HSE06 predicts that AgNiRhRu in Cmm2, #35 has an electronic density of states near the Fermi level (within about 0.2 eV) of 0.737 states/eV per atom and an average band velocity magnitude at EF of 4.983 10⁵ m/s.
r2SCAN+SOC gives NbTa4PtAl2 in Pm (on the lattice of NbMo4PtAl2) an electronic density of states near the Fermi level (within about 0.2 eV) of 0.474 states/eV per atom.
SCAN+rVV10 gives Mn2AgAl3 in P4/mmm an electronic density of states near the Fermi level (within about 0.2 eV) of 0.416 states/eV per atom, a spin polarisation near the Fermi level of -29.34 % and a maximum spin magnetic moment on a single atom of 2.574 Bohr magnetons.
GGA-PBEsol predicts that CoCuFe2Ni in P4mm, #99 has an electronic density of states near the Fermi level (within about 0.2 eV) of 0.950 states/eV per atom, a spin polarisation near the Fermi level of -23.56 % and a maximum spin magnetic moment on a single atom of 2.553 Bohr magnetons.
r²SCAN gives Ni2PdZn in P4/mmm, #123 an electronic density of states near the Fermi level (within about 0.2 eV) of 0.680 states/eV per atom, an average band velocity magnitude at EF of 3.772 10⁵ m/s, a spin polarisation near the Fermi level of -63.23 % and a maximum spin magnetic moment on a single atom of 0.646 Bohr magnetons.
WC predicts that Co3Nb2Pt in R-3m, #166 (remark: doubtful: the average over energy may be far from the value at the Fermi level itself, and can even change the other way) has an electronic density of states near the Fermi level (within about 0.2 eV) of 1.527 states/eV per atom.
r²SCAN gives Cd2Mg2Sr in I4/mmm, #139 an electronic density of states near the Fermi level (within about 0.2 eV) of 0.555 states/eV per atom, a C11 of 28.55 GPa, a C12 of 40.79 GPa, a C13 of 34.20 GPa, a C33 of 52.77 GPa and a C44 of 20.70 GPa.
GGA-PBEsol predicts that Sr2Ni3ZnGe4 in P-4m2 (on the lattice of Sr2Pt3ZnGe4) has an electronic density of states near the Fermi level (within about 0.2 eV) of 0.544 states/eV per atom.
r2SCAN+rVV10 gives MoSbBi in C2/m an electronic density of states near the Fermi level (within about 0.2 eV) of 0.480 states/eV per atom.
r2SCAN+D3(BJ)-ATM gives Cu4Si in I4/m, #87 (uniaxially strained by -0.5% along [110]) an electronic density of states near the Fermi level (within about 0.2 eV) of 0.245 states/eV per atom, a strain energy of 0.127 meV/atom and a stress along the uniaxial loading direction (positive for tension) of -0.668 GPa.
TPSS gives ordered Mg0.25Cd0.75O in Pmmm, #47 (-1.5% equibiaxial strain in (001)) an electronic density of states near the Fermi level (within about 0.2 eV) of 0.067 states/eV per atom.
AM05 gives Al2Mg2Tl in P2/m, #10 (remark: doubtful) an electronic density of states near the Fermi level (within about 0.2 eV) of 0.352 states/eV per atom.
HLE17 predicts that CuPt5 in Cmmm, #65 has an electronic density of states near the Fermi level (within about 0.2 eV) of 1.013 states/eV per atom.
GGA-PBEsol predicts that Fe2Ni3PtV2 in I4mm, #107 has an electronic density of states near the Fermi level (within about 0.2 eV) of 0.808 states/eV per atom, a spin polarisation near the Fermi level of 0.06 %, a G_VRH of 104.4 GPa, a modulus of elasticity (Hill average) of 270.9 GPa, a C11 of 286.4 GPa and a C12 of 201.8 GPa.
r2SCAN+D3(BJ) predicts that LuZrSi2 in Amm2 has an electronic density of states near the Fermi level (within about 0.2 eV) of 0.383 states/eV per atom and an average band velocity magnitude at EF of 4.338 10⁵ m/s.
HSE06 gives AuRu5 in P4/mmm, #123 (in the Pt5Au lattice) an electronic density of states near the Fermi level (within about 0.2 eV) of 0.983 states/eV per atom, a G_VRH of 79.53 GPa, a modulus of elasticity (Hill average) of 198.4 GPa, a C11 of 326.2 GPa, a C12 of 32.42 GPa and a C13 of 75.76 GPa.
GGA-PBEsol predicts that AgHfNb in I4mm, #107 (in the HfZrAg lattice) has an electronic density of states near the Fermi level (within about 0.2 eV) of 1.437 states/eV per atom, an average band velocity magnitude at EF of 2.435 10⁵ m/s, a C11 of 102.4 GPa, a C12 of 47.45 GPa, a C13 of 124.7 GPa and a C33 of 88.68 GPa.
LDA predicts that SSe5Sn2V in Cm, #8 has an electronic density of states near the Fermi level (within about 0.2 eV) of 0.529 states/eV per atom, a spin polarisation near the Fermi level of 55.68 % and a maximum spin magnetic moment on a single atom of 0.919 Bohr magnetons.
WC predicts that AsSc in Pm-3m, #221 (in the ScSb lattice) has an electronic density of states near the Fermi level (within about 0.2 eV) of 0.895 states/eV per atom.
r²SCAN gives FeGa5U in P4/mmm, #123 (ε = +3% along [110], all other strain components zero) (remark: doubtful) an electronic density of states near the Fermi level (within about 0.2 eV) of 0.565 states/eV per atom, a spin polarisation near the Fermi level of 21.26 % and a maximum spin magnetic moment on a single atom of 2.240 Bohr magnetons.
r²SCAN gives cubic CTi (ε = +1% along [110], all other strain components zero) an electronic density of states near the Fermi level (within about 0.2 eV) of 0.128 states/eV per atom, a strain energy of 1.478 meV/atom and a stress along the uniaxial loading direction (positive for tension) of 4.931 GPa.
GGA-PBEsol predicts that Pt4GeTe5 in R-3m has an electronic density of states near the Fermi level (within about 0.2 eV) of 0.469 states/eV per atom.
TM gives C15 Co2Ti an electronic density of states near the Fermi level (within about 0.2 eV) of 1.388 states/eV per atom.
r2SCAN+rVV10 predicts that Ir3Si2 in P-3m1, #164 has an electronic density of states near the Fermi level (within about 0.2 eV) of 0.194 states/eV per atom.
MS-B86bl gives BaIn2Ir in Cmcm, #63 (+1% equibiaxial strain in (001)) an electronic density of states near the Fermi level (within about 0.2 eV) of 0.512 states/eV per atom.
mBEEF predicts that Hf3Ni4Zn2 in C2/m, #12 has an electronic density of states near the Fermi level (within about 0.2 eV) of 0.643 states/eV per atom.
optPBE-vdW gives PtSi4Ti2Zr in Pm, #6 (+1.6% equibiaxial strain in (001)) an electronic density of states near the Fermi level (within about 0.2 eV) of 0.533 states/eV per atom.
LDA predicts that AgCa2Ga4Pd3 in P-4m2, #115 (+1% equibiaxial strain in (001)) has an electronic density of states near the Fermi level (within about 0.2 eV) of 0.547 states/eV per atom.
rev-vdW-DF2 gives Mo2Se4Te2V in P3m1, #156 an electronic density of states near the Fermi level (within about 0.2 eV) of 0.265 states/eV per atom, a spin polarisation near the Fermi level of -26.91 % and a maximum spin magnetic moment on a single atom of 0.759 Bohr magnetons.
vdW-DF-cx gives CuLuO3 in Pm-3m, #221 (in the LaCuO3 lattice) an electronic density of states near the Fermi level (within about 0.2 eV) of 0.220 states/eV per atom.
r²SCAN gives Al3Ge2La2LuNi in Amm2, #38 an electronic density of states near the Fermi level (within about 0.2 eV) of 0.460 states/eV per atom.
GGA-PBEsol gives Zr2Au4Zn3 in C2/m an electronic density of states near the Fermi level (within about 0.2 eV) of 0.428 states/eV per atom.